Computed values

According to DFT (r2SCAN), Zn3MgBa (P42/mmc) has a N(EF) of 0.61 per eV per atom.
At the DFT (r2SCAN) level, Zn7Al6 (R-3m) shows an average QTAIM charge of Zn of -0.37 e and an average QTAIM charge of Al of 0.44 e.
At the hybrid DFT (HSE06) level, PuCuKS3 (Cmcm) shows a theoretical smallest valence-to-conduction band separation at the same k-point of 1.52 eV.
At the DFT (r2SCAN) level, Ti3GaCN (P-3m1) shows a CIE 1976 lightness of 78, an a* value of -1, a yellowness (b*) of 3 and a chroma C* of 3.
According to DFT (r2SCAN), In2Pd8P (Immm) has a zz component of the In electric-field-gradient tensor in its principal axis system of -6.03 ×10²¹ V/m², an electric field gradient asymmetry η at the indium nucleus of 0.05, an In quadrupolar coupling constant CQ (absolute value) of 113 MHz, a highest ν_NQR(In) of 18.8 MHz, a zz component of the P electric-field-gradient tensor in its principal axis system of 6.11 ×10²¹ V/m² and an electric field gradient asymmetry η at the phosphorus nucleus of 0.46.
At the DFT (r2SCAN) level, Rb2LiFeH6 (P-3m1) shows a volume per atom of 14.3 Å³ per atom.
At the r2SCAN+rVV10 level, Bi2Sr (P21/m) shows an unscreened plasma energy of the conduction electrons of 2.21 eV, a lowest bare plasma energy over all polarisations of 1.26 eV, a lowest plasmon frequency of 11.51 eV, a plasmonic quality factor −ε1/ε2 at 633 nm of 0.07, a solar absorptance at zero transmittance of 45 % and a luminous transmittance of a 10 nm thick film of 24 %.
According to DFT (r2SCAN), MoW2Nb6 (C2/m) has a CIE 1976 lightness of 81, an a* value of 2, a yellowness (b*) of 0.00 and a chroma C* of 2.
At the r2SCAN+U level, Nb3Mo(PO4)6 (R3) shows a shear modulus G of 40.2 GPa, an elastic modulus of 99.2 GPa, a ν of 0.23, a ρ of 3.22 g cm⁻³, a K of 59.9 GPa and a universal anisotropic index of 1.4.
According to DFT (r2SCAN), InK3Si2O7 (P63/mmc) has a conduction-band effective mass parallel to the ab plane of 0.49 mₑ and an electron effective mass along c of 0.43 mₑ.
At the r2SCAN+rVV10 level, VTiRb2S4 (Fddd) shows a convex hull distance ΔE_hull of 90 meV atom⁻¹, a cohesive energy of 4.43 eV per atom and a ρ of 2.93 g cm⁻³.
According to DFT (r2SCAN), Ag2Au7Al2 (Imm2) has a real part of the relative permittivity at 633 nm of -17 and an imaginary dielectric function ε2(633 nm) of 12.
At the r2SCAN+rVV10 level, Sr2SiSe4 (Pnma) shows an E(VB) − E(VB−1) of 0.00 eV.
According to DFT (r2SCAN), BeGaAlSe4 (I-4) has a conduction-band effective mass parallel to the ab plane of 0.47 mₑ and an electron effective mass along c of 0.52 mₑ.
According to DFT (r2SCAN), Sn3NiBa (I4mm) (remark: metallic, and in good metals electrons carry most of the heat) has an electronic heat conductivity λe at room temperature by the Wiedemann–Franz–Lorenz law of 35 W m-1 K-1, a B/G of 1.79, a longitudinal wave velocity of 3.89 km/s, a shear wave velocity of 2.20 km/s, an average speed of sound of 2.45 km/s, a TD of 247 K and a κL,min of 0.53 W m-1 K-1.
At the r2SCAN+rVV10 level, InYSr2Te5 (Cmc21) shows an E(VB) − E(VB−1) of 0.00 eV.
According to DFT (r2SCAN), Tl3Rb3GeO8 (R-3m) has a convex hull distance ΔE_hull of 76 meV atom⁻¹, a cohesive energy of 3.58 eV per atom, a ρ of 7.08 g cm⁻³ and a heat of formation with spin-orbit effects included of -1.225 eV per atom.
At the DFT (r2SCAN) level, Ru6TiSc5 (Immm) shows a volume-specific absorption cross-section σ_abs/V of a small sphere in H₂O (400–700 nm) of 12 μm²/μm³ and a volume-specific absorption cross-section σ_abs/V of a small sphere in H₂O (700–1350 nm) of 10 μm²/μm³.
At the DFT (r2SCAN) level, Cm3CoAl3Ge2 (P-62m) shows a N(EF) of 0.33 per eV per atom.
At the DFT (r2SCAN) level, Ga3ZnNi3 (Ia-3d) shows a 4p orbital population per Ga atom (occupied states) of 2.5 and a Ga 4p-band center vs. EF (occupied states) of -4.25 eV.
According to r2SCAN+rVV10, Rb3ErAc2Se6 (C2/m) has an electron effective mass for density of states calculations of 1.1 mₑ, a conduction-band effective DOS at room temperature of 3e+19 per cm³, an energy separation between the two lowest conduction bands of 0.29 eV, a hole effective mass of 1.2 mₑ, a hole DOS effective mass of 2.0 mₑ and an effective valence band density of states (300 K) of 7.2e+19 per cm³.
At the r2SCAN+U+rVV10 level, CrTlBr2F (P4/mmm) shows an interband transition threshold of 1.65 eV, a solar absorptance at zero transmittance of 83 %, a luminous transmittance of a 10 nm thick film of 80 %, an energy width ΔE of the hyperbolic window of 0.07 eV and an interband ε2 averaged over 800–2500 nm of 0.09.
According to DFT (r2SCAN), Ba4SrHf5O15 (R-3m) has a volume per atom of 14.5 Å³ per atom.
At the r2SCAN+U+rVV10 level, Mn2HgPbCl8 (P2/m) shows a distance between the nearest manganese and chlorine atoms of 2.54 Å, a distance between the nearest mercury and chlorine atoms of 2.64 Å and a distance between the nearest lead and chlorine atoms of 2.83 Å.